{"compound": "MgCuP(10-10)", "space_group": "P6_3mc", "system": "6.8 Å film", "method": "LDA", "remark": "doubtful: the gap is so narrow that the bands may be crossed or inverted", "calculated minimum direct band gap [eV]": 0.298}
{"compound": "strontium peroxide (SrO2)", "space_group": "Immm", "system": "(100) facet, 14.7 Å film", "method": "optB88-vdW", "calculated minimum direct band gap [eV]": 2.064}
{"compound": "CsVCl6", "space_group": "F-43m", "system": "(110) surface, 10.6 Å film", "method": "GW (G0W0@r2SCAN)", "calculated minimum direct band gap [eV]": 3.975}
{"compound": "Al5NAs4(010)", "space_group": "Cm", "system": "3.8 Å film", "method": "HSE06", "calculated minimum direct band gap [eV]": 2.828}
{"compound": "BeZn3S4", "space_group": "I-42m", "method": "PBEsol", "calculated minimum direct band gap [eV]": 2.744}
{"compound": "Ag2GeSTe2(010)", "space_group": "Cmc2_1", "system": "3.6 Å film", "method": "r²SCAN", "calculated minimum direct band gap [eV]": 1.646}
{"compound": "thallium metaphosphate (TlPO3)", "space_group": "P2_1/c", "method": "HSE06", "calculated minimum direct band gap [eV]": 5.284}
{"compound": "Sn3ZnO4", "space_group": "Amm2", "method": "HISS", "calculated minimum direct band gap [eV]": 2.322, "hole effective mass (harmonic mean over directions) [m₀]": 0.751}
{"compound": "NaPSe3", "space_group": "C2/m", "method": "r²SCAN", "calculated minimum direct band gap [eV]": 1.727}
{"compound": "BaMgSi", "space_group": "Pnma", "system": "(010) surface, 11.9 Å film", "method": "PBEsol+D3", "remark": "doubtful: the gap is so narrow that the bands may be crossed or inverted", "calculated minimum direct band gap [eV]": 0.096}
{"compound": "HfPtSe2Te2", "space_group": "Cm", "system": "sheet, 1 layer", "method": "LDA", "calculated minimum direct band gap [eV]": 0.553}
{"compound": "RbK3Na2As2", "space_group": "P3m1", "method": "HSE06", "calculated minimum direct band gap [eV]": 0.684}